Simulation summary

As measured, GaTe (monoclinic, C2/m) has a density of 5.44 g/cm³. With r2SCAN+rVV10, we obtain for rhombohedral gallium telluride in R3m a ρ of 5.40 g cm⁻³, a formation energy ΔE_cp relative to the most competing phases of -83 meV per atom and a cohesive energy of 3.18 eV atom⁻¹.
Calculations on orthorhombic Cu₂ReCl₆ in Pnn2 with r2SCAN+rVV10 yield a ρ of 4.51 g cm⁻³, a formation energy ΔE_cp relative to the most competing phases of 29 meV per atom and a cohesive energy of 3.48 eV atom⁻¹.